Calculated properties

Crystal; Case; Method; Remark; Result
the reaction Mo(CH2CHCHCH2)2* → Mo(CH2CHCHCH2)(CH2CHCCH2)* + H* on Mo(110); -; rev-vdW-DF2; -; "C-H distance in the transition state (breaking bond) 1.67 Å; net Bader charge on the adsorbate in the transition state -2.34 e"
reaction Co(iPr-dad)2* → Co(CH3CH(CH3)NCHCNCH(CH3)CH3)(iPr-dad)* + H* on Co/Si-terminated CoSi(100) precovered with 1.9 N(CH3)2 per nm²; 1.56 nm² cell, iPr-dad: 1,4-diisopropyl-1,4-diazabutadiene; rev-vdW-DF2; -; "C-H distance in the transition state (breaking bond) 1.68 Å; magnitude of the transition state's imaginary frequency (rigid slab) 604 cm-1; net Bader charge on the adsorbate in the transition state -0.18 e; zero-point correction to the forward barrier -0.15 eV"
the reaction CH3CH(CH3)NC(CH2)NCH(CH3)CH3* → CH3CH(CH3)NC(CH2)NC(CH3)CH3* + H* on Al/Cu-terminated η2-CuAl(001) (axes b < c < a); -; rev-vdW-DF2; -; "C-H distance in the transition state (breaking bond) 1.94 Å; magnitude of the transition state's imaginary frequency (rigid slab) 414 cm-1; net Bader charge on the adsorbate in the transition state -1.91 e; zero-point correction to the forward barrier -0.22 eV"
the reaction Rh(chd)* + O* → Rh(cyclo[CH2CHCHCHCHCH])* + OH* on Rh(100); chd: 1,3-cyclohexadiene; rev-vdW-DF2; a lower path, on which other bonds change too, may exist; "C-H distance in the transition state (breaking bond) 1.32 Å; H-O distance in the transition state (forming bond) 1.26 Å; magnitude of the transition state's imaginary frequency (rigid slab) 1255 cm-1; net Bader charge on the adsorbate in the transition state -0.54 e; zero-point correction to the forward barrier -0.12 eV"
OC(O)CHC(O)O* → OC(O)CC(O)O* + H* on Pt(111); -; rev-vdW-DF2; -; "C-H distance in the transition state (breaking bond) 1.54 Å; magnitude of the transition state's imaginary frequency (rigid slab) 749 cm-1; net Bader charge on the adsorbate in the transition state -0.83 e; zero-point correction to the forward barrier -0.16 eV"
the reaction CH3CHCH2* → CH3CHCH* + H* on Al-terminated NiAl(100); -; rev-vdW-DF2; -; "C-H distance in the transition state (breaking bond) 1.85 Å; magnitude of the transition state's imaginary frequency (rigid slab) 738 cm-1; net Bader charge on the adsorbate in the transition state -1.59 e; zero-point correction to the forward barrier -0.18 eV"
reaction Ru(cymene)(tmm)* → Ru(cyclo[C(C(CH3)2)CHCHC(CH3)CHCH])(tmm)* + H* on Ru(0001) precovered with 3.8 NH per nm²; 1.59 nm² cell, cymene: p-cymene, tmm: trimethylenemethane; rev-vdW-DF2; -; "C-H distance in the transition state (breaking bond) 1.45 Å; magnitude of the transition state's imaginary frequency (rigid slab) 815 cm-1; net Bader charge on the adsorbate in the transition state -0.29 e; zero-point correction to the forward barrier -0.14 eV"
elementary step C2H2* → CHC* + H* at the Co/Si-terminated (110) surface of CoSi2; -; rev-vdW-DF2; -; "C-H distance in the transition state (breaking bond) 1.60 Å; magnitude of the transition state's imaginary frequency (rigid slab) 1269 cm-1; net Bader charge on the adsorbate in the transition state -1.60 e; zero-point correction to the forward barrier -0.22 eV"
reaction Ti(CH3)2Cp2* → Ti(CH2)(CH3)Cp2* + H* on Si-terminated C54-TiSi2(111) precovered with 2.8 (Cp) per nm²; slab area 1.82 × 10⁻¹⁴ cm² per cell; rev-vdW-DF2; the layer rearranges into a higher form than its reference, and a lower one may exist; "C-H distance in the transition state (breaking bond) 1.49 Å; magnitude of the transition state's imaginary frequency (rigid slab) 1075 cm-1; net Bader charge on the adsorbate in the transition state -0.67 e; zero-point correction to the forward barrier -0.10 eV"
the reaction CHNH2* → CNH2* + H* on Si-terminated Mo5Si3(110); -; rev-vdW-DF2; -; "C-H distance in the transition state (breaking bond) 1.59 Å; magnitude of the transition state's imaginary frequency (rigid slab) 735 cm-1; net Bader charge on the adsorbate in the transition state -0.44 e; zero-point correction to the forward barrier -0.18 eV"
reaction Ir(MeCp)(cod)* → Ir(cyclo[C(CH2)CHCHCHCH])(cod)* + H* on Ir(111) precovered with 7.4 O per nm²; 1.61 nm² cell, cod: 1,5-cyclooctadiene; rev-vdW-DF2; -; "C-H distance in the transition state (breaking bond) 1.53 Å; magnitude of the transition state's imaginary frequency (rigid slab) 878 cm-1; net Bader charge on the adsorbate in the transition state 0.51 e; zero-point correction to the forward barrier -0.14 eV"
reaction Sc(acac)3* → Sc(CH3C(O)CHC(CH2)O)(acac)2* + H* on Al/Sc-terminated Al3Sc(111) precovered with 10.3 Sc per nm²; 2.03 nm² cell, acac: acetylacetonate; rev-vdW-DF2; the surface itself rearranges; "C-H distance in the transition state (breaking bond) 1.37 Å; magnitude of the transition state's imaginary frequency (rigid slab) 778 cm-1; zero-point correction to the forward barrier -0.16 eV"
elementary step N(CH3)2* → CH3NCH2* + H* at the Si/Ti-terminated (0001) surface of Ti5Si3; -; rev-vdW-DF2; "the saddle has no imaginary mode on a rigid slab; the program warned about an electronic state; the saddle is mainly another motion than the bond's breaking"; "C-H distance in the transition state (breaking bond) 1.84 Å; net Bader charge on the adsorbate in the transition state -1.48 e; zero-point correction to the forward barrier -0.15 eV"
reaction Ni(CH2CHCH2)(Cp)* → Ni(cyclo[CCHCHCHCH])(CH2CHCH2)* + H* on Ni-terminated δ-Ni2Si(100) (axes b < a < c) precovered with 3.8 Cl per nm²; slab area 1.05 × 10⁻¹⁴ cm² per cell; rev-vdW-DF2; the layer rearranges into a higher form than its reference, and a lower one may exist; "C-H distance in the transition state (breaking bond) 1.88 Å; magnitude of the transition state's imaginary frequency (rigid slab) 444 cm-1; net Bader charge on the adsorbate in the transition state -0.44 e; zero-point correction to the forward barrier -0.15 eV"
dissociation of adsorbed Ni(C2H5)Cl into Ni(C2H4)Cl* and H* on Al-terminated Ni2Al3(10-11); -; rev-vdW-DF2; the barrier may be too low, as DFT didn't follow the whole path; "C-H distance in the transition state (breaking bond) 1.54 Å; magnitude of the transition state's imaginary frequency (rigid slab) 847 cm-1; net Bader charge on the adsorbate in the transition state -2.53 e; zero-point correction to the forward barrier -0.07 eV"